Relaxed structures from a DFT study of interstitial O at the 30° Shockley partial in C (Fd-3m)

They can include metastable forms and reference structures, such as a clean host or a free molecule. Learned potentials proposed many of the starting structures, and made any amorphous part.

The defect in the perfect supercell (C576O, charge +2), relaxed in r2SCAN:
577
Lattice="13.0796 -12.3316 0 13.0796 12.3316 0 0 0 10.0687" pbc="T T T"
C 13.076 -10.791 -0.001
C 14.53 -10.277 0
C 10.17 -8.733 0
C 14.528 -8.735 -0.001
C 11.622 -8.222 0.001
C 15.981 -8.22 0
C 7.266 -6.675 0
C 11.621 -6.679 0
C 15.974 -6.679 0
C 8.717 -6.165 0.001
C 13.072 -6.167 0.001
C 17.422 -6.16 0.006
C 8.717 -4.622 0
C 13.067 -4.624 0.001
C 17.371 -4.616 0.023
C 5.815 -4.108 0.001
C 10.168 -4.111 0.001
C 14.514 -4.109 0.003
C 18.785 -4.092 0.032
C 5.814 -2.566 0
C 10.169 -2.569 -0.001
C 14.517 -2.566 0.001
C 23.248 -2.593 0.009
C 18.839 -2.532 0.013
C 2.909 -2.053 0.001
C 7.265 -2.054 0
C 11.62 -2.058 0.001
C 15.966 -2.048 0.003
C 20.291 -1.961 0.032
C 2.907 -0.51 -0.001
C 7.266 -0.512 -0.001
C 11.623 -0.516 0
C 15.973 -0.506 0.002
C 20.315 -0.454 0.024
C 24.701 -0.518 -0.001
C 4.36 0.003 0
C 8.719 -0.002 0
C 13.075 -0.002 0.001
C 17.424 0.014 0.004
C 21.787 0.012 0.007
C 4.36 1.546 -0.001
C 8.722 1.539 0
C 13.081 1.539 0
C 17.431 1.553 0.002
C 21.795 1.551 0.001
C 10.179 2.043 0.002
C 5.814 2.059 -0.001
C 14.532 2.055 0.001
C 18.884 2.07 0.004
C 23.248 2.057 0.001
C 10.188 3.577 0.004
C 14.538 3.596 0
C 18.89 3.607 0.001
C 11.64 4.096 0.003
C 15.989 4.113 0.001
C 20.344 4.115 0.001
C 11.651 5.637 0.005
C 7.288 5.665 0.008
C 15.993 5.655 0.001
C 8.784 6.085 0.039
C 13.099 6.158 0.003
C 17.443 6.169 0.001
C 13.106 7.702 0.005
C 17.444 7.711 0
C 10.271 8.187 0.04
C 14.548 8.22 0.003
C 14.538 9.764 0
C 13.077 12.329 0
C 8.883 7.594 0.066
C 19.612 -4.625 1.24
C 21.086 -4.12 1.224
C 21.071 -2.562 1.24
C 12.35 -10.278 1.259
C 12.349 -8.735 1.258
C 16.711 -8.732 1.258
C 9.444 -8.22 1.26
C 13.801 -8.222 1.259
C 9.444 -6.678 1.258
C 13.799 -6.68 1.259
C 18.163 -6.676 1.257
C 6.54 -6.163 1.26
C 10.895 -6.167 1.259
C 15.249 -6.165 1.261
C 6.541 -4.621 1.258
C 10.893 -4.624 1.259
C 15.235 -4.621 1.267
C 7.991 -4.109 1.259
C 12.343 -4.112 1.26
C 16.675 -4.105 1.273
C 3.636 -2.565 1.258
C 7.991 -2.567 1.258
C 12.345 -2.57 1.259
C 16.688 -2.559 1.266
C 5.087 -2.053 1.259
C 9.443 -2.056 1.259
C 13.795 -2.055 1.26
C 22.524 -2.059 1.257
C 18.137 -2.037 1.27
C 0.726 -0.513 1.258
C 5.087 -0.51 1.258
C 9.445 -0.515 1.258
C 13.8 -0.513 1.259
C 18.148 -0.495 1.266
C 22.522 -0.513 1.258
C 2.179 0.001 1.259
C 6.539 0.001 1.258
C 10.898 -0.006 1.26
C 15.251 0.003 1.261
C 19.6 0.032 1.274
C 23.976 -0.002 1.258
C 2.178 1.544 1.258
C 6.54 1.544 1.258
C 10.903 1.533 1.26
C 15.257 1.545 1.259
C 23.976 1.542 1.258
C 19.609 1.562 1.267
C 12.356 2.048 1.26
C 3.632 2.057 1.258
C 7.994 2.053 1.258
C 16.708 2.062 1.261
C 21.067 2.062 1.262
C 7.999 3.594 1.26
C 12.363 3.589 1.261
C 16.713 3.603 1.26
C 21.07 3.603 1.26
C 5.086 4.114 1.258
C 9.464 4.081 1.272
C 13.814 4.106 1.26
C 18.165 4.117 1.26
C 9.48 5.604 1.283
C 13.82 5.649 1.261
C 18.168 5.658 1.259
C 10.931 6.144 1.271
C 6.542 6.169 1.256
C 15.269 6.166 1.26
C 10.958 7.693 1.283
C 15.271 7.709 1.26
C 12.388 8.214 1.273
C 16.72 8.223 1.26
C 12.358 9.759 1.261
C 13.809 10.277 1.259
C 13.077 -10.79 2.517
C 14.531 -10.276 2.517
C 10.17 -8.734 2.517
C 14.53 -8.734 2.517
C 11.622 -8.222 2.518
C 15.983 -8.22 2.517
C 7.266 -6.675 2.517
C 11.621 -6.68 2.517
C 15.981 -6.678 2.517
C 8.717 -6.165 2.518
C 13.072 -6.167 2.518
C 17.436 -6.163 2.517
C 8.717 -4.622 2.517
C 13.068 -4.624 2.519
C 17.43 -4.621 2.517
C 5.815 -4.108 2.518
C 10.167 -4.111 2.518
C 14.516 -4.11 2.521
C 18.89 -4.106 2.513
C 5.814 -2.565 2.517
C 10.168 -2.569 2.517
C 14.52 -2.567 2.519
C 18.884 -2.563 2.516
C 23.254 -2.573 2.518
C 2.909 -2.053 2.518
C 7.265 -2.054 2.517
C 11.62 -2.058 2.518
C 20.34 -2.056 2.513
C 15.97 -2.05 2.521
C 2.907 -0.51 2.517
C 7.265 -0.512 2.516
C 11.623 -0.517 2.517
C 15.976 -0.507 2.52
C 20.34 -0.507 2.518
C 24.704 -0.515 2.517
C -0.001 -0.001 2.517
C 4.359 0.002 2.517
C 8.718 -0.002 2.517
C 13.075 -0.003 2.518
C 17.427 0.01 2.522
C 21.795 0.001 2.518
C 4.359 1.545 2.516
C 8.721 1.539 2.517
C 13.081 1.538 2.517
C 21.796 1.545 2.518
C 17.433 1.551 2.52
C 10.178 2.043 2.521
C 5.813 2.057 2.517
C 14.532 2.055 2.518
C 18.886 2.068 2.522
C 23.249 2.055 2.518
C 5.814 3.599 2.516
C 10.184 3.578 2.523
C 14.538 3.596 2.518
C 18.89 3.606 2.52
C 7.269 4.11 2.517
C 11.638 4.098 2.521
C 15.989 4.113 2.518
C 20.344 4.115 2.519
C 11.646 5.64 2.523
C 7.271 5.653 2.517
C 15.994 5.655 2.518
C 8.73 6.154 2.518
C 13.096 6.16 2.522
C 17.444 6.17 2.518
C 8.729 7.702 2.51
C 13.103 7.705 2.524
C 17.445 7.712 2.517
C 10.188 8.215 2.518
C 14.548 8.221 2.522
C 14.538 9.764 2.518
C 11.628 10.274 2.517
C 12.35 -10.277 3.776
C 12.35 -8.735 3.775
C 16.711 -8.732 3.775
C 9.443 -8.221 3.776
C 13.803 -8.222 3.776
C 9.444 -6.678 3.775
C 13.801 -6.679 3.775
C 18.165 -6.677 3.775
C 6.54 -6.162 3.776
C 10.895 -6.167 3.776
C 15.254 -6.165 3.776
C 6.541 -4.62 3.776
C 10.893 -4.624 3.775
C 15.25 -4.623 3.775
C 19.62 -4.623 3.775
C 7.991 -4.109 3.776
C 12.342 -4.112 3.776
C 16.706 -4.108 3.776
C 21.076 -4.114 3.776
C 3.636 -2.565 3.776
C 7.991 -2.567 3.775
C 12.344 -2.57 3.775
C 16.703 -2.565 3.775
C 21.071 -2.571 3.776
C 5.087 -2.052 3.776
C 9.442 -2.056 3.776
C 13.795 -2.055 3.776
C 18.158 -2.051 3.776
C 22.525 -2.058 3.776
C 0.726 -0.512 3.776
C 5.086 -0.51 3.775
C 9.444 -0.515 3.775
C 13.8 -0.513 3.775
C 18.158 -0.507 3.776
C 22.523 -0.514 3.776
C 2.179 0.001 3.776
C 6.539 0.001 3.776
C 10.898 -0.007 3.776
C 15.251 0.004 3.776
C 19.613 0.004 3.776
C 23.977 -0.002 3.776
C 2.179 1.544 3.775
C 6.54 1.544 3.775
C 10.903 1.531 3.775
C 15.256 1.545 3.775
C 19.615 1.549 3.776
C 23.977 1.541 3.776
C 12.356 2.047 3.776
C 3.632 2.057 3.776
C 7.994 2.053 3.776
C 16.708 2.062 3.776
C 21.069 2.058 3.776
C 7.996 3.595 3.775
C 12.363 3.588 3.775
C 16.713 3.603 3.776
C 21.071 3.6 3.776
C 5.086 4.113 3.776
C 9.453 4.1 3.776
C 13.814 4.106 3.776
C 18.165 4.119 3.776
C 9.456 5.645 3.775
C 13.821 5.649 3.776
C 18.168 5.659 3.776
C 6.542 6.167 3.776
C 10.912 6.157 3.776
C 15.27 6.166 3.776
C 10.911 7.702 3.776
C 15.274 7.71 3.776
C 12.366 8.218 3.776
C 16.721 8.224 3.776
C 12.357 9.761 3.776
C 13.809 10.277 3.776
C 13.077 -10.79 5.034
C 14.531 -10.276 5.035
C 10.17 -8.734 5.034
C 14.53 -8.734 5.034
C 11.622 -8.222 5.035
C 15.983 -8.22 5.034
C 7.266 -6.675 5.034
C 11.621 -6.68 5.033
C 15.981 -6.678 5.033
C 8.717 -6.165 5.035
C 13.072 -6.167 5.034
C 17.436 -6.163 5.034
C 8.717 -4.622 5.034
C 13.068 -4.624 5.031
C 17.43 -4.621 5.033
C 5.815 -4.108 5.035
C 10.167 -4.111 5.035
C 14.516 -4.11 5.03
C 18.89 -4.106 5.038
C 5.814 -2.565 5.034
C 10.168 -2.569 5.034
C 14.52 -2.567 5.031
C 18.884 -2.564 5.035
C 23.254 -2.573 5.034
C 2.909 -2.053 5.035
C 7.265 -2.054 5.035
C 11.62 -2.058 5.034
C 20.34 -2.056 5.038
C 15.97 -2.05 5.03
C 2.907 -0.51 5.034
C 7.265 -0.512 5.034
C 11.623 -0.517 5.033
C 15.976 -0.507 5.031
C 20.34 -0.507 5.034
C 24.704 -0.515 5.035
C -0.002 -0.001 5.035
C 4.359 0.002 5.035
C 8.718 -0.002 5.034
C 13.075 -0.003 5.034
C 17.427 0.01 5.03
C 21.795 0.001 5.034
C 4.359 1.545 5.034
C 8.721 1.539 5.033
C 13.081 1.538 5.033
C 21.796 1.544 5.034
C 17.433 1.551 5.031
C 10.178 2.043 5.03
C 5.813 2.057 5.035
C 14.532 2.055 5.034
C 18.886 2.068 5.031
C 23.249 2.055 5.035
C 5.814 3.599 5.034
C 10.184 3.578 5.027
C 14.538 3.596 5.034
C 18.89 3.606 5.032
C 7.269 4.11 5.034
C 11.638 4.098 5.03
C 15.989 4.113 5.034
C 20.344 4.115 5.034
C 11.646 5.64 5.028
C 7.271 5.653 5.033
C 15.994 5.655 5.034
C 8.73 6.154 5.033
C 13.096 6.16 5.03
C 17.444 6.17 5.035
C 8.729 7.701 5.041
C 13.103 7.705 5.028
C 17.445 7.712 5.034
C 10.188 8.215 5.033
C 14.548 8.221 5.031
C 14.538 9.764 5.034
C 11.628 10.274 5.035
C 12.35 -10.278 6.294
C 12.349 -8.735 6.293
C 16.711 -8.732 6.293
C 9.444 -8.22 6.293
C 13.801 -8.222 6.293
C 9.444 -6.678 6.292
C 13.799 -6.68 6.291
C 18.163 -6.676 6.293
C 6.54 -6.163 6.293
C 10.895 -6.167 6.293
C 15.249 -6.166 6.29
C 6.541 -4.621 6.293
C 10.893 -4.624 6.292
C 15.235 -4.622 6.284
C 19.612 -4.626 6.311
C 7.991 -4.109 6.293
C 12.343 -4.112 6.292
C 16.674 -4.105 6.278
C 21.086 -4.12 6.328
C 3.636 -2.565 6.293
C 7.991 -2.567 6.292
C 12.345 -2.57 6.291
C 16.688 -2.559 6.285
C 21.071 -2.562 6.311
C 5.087 -2.053 6.293
C 9.443 -2.056 6.293
C 13.795 -2.055 6.291
C 22.524 -2.059 6.295
C 18.137 -2.037 6.282
C 0.726 -0.513 6.293
C 5.087 -0.51 6.293
C 9.445 -0.515 6.292
C 13.8 -0.513 6.291
C 18.148 -0.495 6.285
C 22.522 -0.513 6.294
C 2.179 0.001 6.294
C 6.539 0.001 6.293
C 10.898 -0.006 6.292
C 15.251 0.003 6.291
C 19.6 0.032 6.278
C 23.976 -0.002 6.294
C 2.178 1.544 6.293
C 6.54 1.544 6.292
C 10.903 1.533 6.29
C 15.257 1.545 6.291
C 23.976 1.542 6.293
C 19.609 1.562 6.284
C 12.356 2.048 6.292
C 3.632 2.057 6.293
C 7.994 2.053 6.293
C 16.708 2.062 6.291
C 21.067 2.062 6.291
C 7.999 3.594 6.29
C 12.363 3.589 6.29
C 16.713 3.602 6.292
C 21.07 3.603 6.292
C 5.086 4.114 6.293
C 9.464 4.081 6.279
C 13.814 4.106 6.292
C 18.165 4.117 6.292
C 9.48 5.604 6.268
C 13.82 5.649 6.29
C 18.168 5.658 6.292
C 10.931 6.144 6.28
C 6.542 6.168 6.295
C 15.269 6.166 6.292
C 10.958 7.693 6.268
C 15.271 7.709 6.291
C 12.388 8.214 6.279
C 16.72 8.223 6.293
C 12.358 9.759 6.291
C 13.809 10.277 6.294
C 15.974 -6.679 7.55
C 17.422 -6.16 7.545
C 13.067 -4.624 7.549
C 17.371 -4.616 7.527
C 14.514 -4.109 7.548
C 18.784 -4.092 7.519
C 14.517 -2.566 7.549
C 23.248 -2.593 7.543
C 18.839 -2.532 7.538
C 15.966 -2.048 7.548
C 20.291 -1.961 7.52
C 15.973 -0.506 7.549
C 20.315 -0.454 7.528
C 17.424 0.014 7.548
C 21.787 0.012 7.546
C 17.431 1.553 7.55
C 10.179 2.043 7.549
C 18.884 2.07 7.549
C 10.188 3.577 7.546
C 11.64 4.096 7.549
C 11.651 5.637 7.546
C 7.288 5.665 7.543
C 8.783 6.085 7.513
C 13.099 6.158 7.549
C 8.883 7.594 7.486
C 13.106 7.702 7.547
C 10.271 8.187 7.511
C 13.076 -10.791 7.551
C 14.53 -10.277 7.552
C 10.17 -8.733 7.551
C 14.528 -8.735 7.551
C 11.622 -8.222 7.552
C 15.981 -8.22 7.551
C 7.266 -6.675 7.551
C 11.621 -6.679 7.551
C 8.717 -6.165 7.552
C 13.072 -6.167 7.551
C 8.717 -4.622 7.551
C 5.815 -4.108 7.552
C 10.168 -4.111 7.552
C 5.814 -2.566 7.551
C 10.169 -2.569 7.551
C 2.909 -2.053 7.552
C 7.265 -2.054 7.552
C 11.62 -2.058 7.551
C 2.907 -0.51 7.551
C 7.266 -0.512 7.551
C 11.623 -0.516 7.55
C 24.701 -0.518 7.552
C 4.36 0.003 7.552
C 8.719 -0.002 7.551
C 13.075 -0.003 7.551
C 4.36 1.546 7.551
C 8.722 1.539 7.55
C 13.081 1.539 7.55
C 21.795 1.551 7.551
C 5.814 2.059 7.552
C 14.532 2.055 7.551
C 23.248 2.057 7.552
C 5.816 3.604 7.551
C 14.538 3.596 7.551
C 18.89 3.607 7.55
C 7.272 4.114 7.554
C 15.989 4.113 7.551
C 20.344 4.115 7.551
C 15.993 5.655 7.551
C 17.443 6.169 7.552
C 17.444 7.711 7.551
C 14.548 8.22 7.55
C 14.538 9.764 7.551
C 11.625 10.269 7.555
C 13.077 12.329 7.553
C 12.348 -10.28 8.811
C 12.348 -8.736 8.81
C 16.711 -8.727 8.809
C 9.443 -8.219 8.811
C 13.8 -8.223 8.81
C 9.444 -6.677 8.81
C 13.797 -6.68 8.809
C 18.158 -6.66 8.809
C 6.54 -6.163 8.811
C 10.895 -6.166 8.81
C 15.247 -6.165 8.81
C 19.641 -6.124 8.81
C 6.541 -4.621 8.81
C 10.894 -4.624 8.809
C 15.233 -4.621 8.809
C 19.351 -4.578 8.809
C 7.991 -4.109 8.81
C 12.343 -4.112 8.81
C 16.669 -4.102 8.81
O 20.521 -3.723 8.81
C 3.636 -2.565 8.81
C 7.991 -2.567 8.809
C 12.345 -2.569 8.809
C 16.683 -2.557 8.81
C 20.938 -2.333 8.81
C 5.087 -2.053 8.81
C 9.443 -2.056 8.81
C 13.795 -2.055 8.81
C 22.493 -2.092 8.81
C 18.128 -2.03 8.81
C 0.726 -0.513 8.81
C 5.087 -0.51 8.81
C 9.445 -0.515 8.809
C 13.799 -0.513 8.809
C 18.144 -0.491 8.81
C 22.505 -0.513 8.81
C 2.18 0.002 8.81
C 6.539 0.001 8.81
C 10.899 -0.006 8.81
C 15.25 0.004 8.81
C 19.596 0.035 8.81
C 23.97 -0.009 8.811
C 2.179 1.545 8.81
C 6.541 1.544 8.809
C 10.903 1.533 8.809
C 15.256 1.545 8.81
C 23.971 1.54 8.81
C 19.607 1.564 8.81
C 12.356 2.048 8.81
C 3.634 2.059 8.81
C 7.995 2.053 8.81
C 16.707 2.062 8.81
C 21.067 2.064 8.811
C 8.001 3.595 8.809
C 12.363 3.588 8.81
C 16.713 3.603 8.81
C 21.07 3.603 8.81
C 5.09 4.121 8.81
C 9.468 4.08 8.81
C 13.814 4.106 8.81
C 18.165 4.117 8.811
C 9.489 5.601 8.81
C 13.82 5.649 8.81
C 18.168 5.658 8.81
C 10.936 6.14 8.81
C 15.269 6.165 8.811
C 10.964 7.686 8.81
C 15.271 7.709 8.81
C 8.485 7.877 8.81
C 12.389 8.211 8.81
C 16.719 8.223 8.811
C 12.359 9.757 8.81
C 13.81 10.276 8.811
C 5.816 3.604 10.067
C 7.272 4.114 10.065
C 11.625 10.269 10.066
